Q: What does rev-vdW-DF2 give for the reaction CH3OH* → CH3O* + H* on Mo(110) precovered with 1.7 PhEt per nm² (1.75 nm² cell, PhEt: ethylbenzene) (remark: this method missed its lab check on clean surfaces' barriers; the search may have missed a lower arrangement of the layer; any barrier to entering the layer is left out)?
A: The energy of the transition state relative to the gas-phase reactant is -0.47 eV.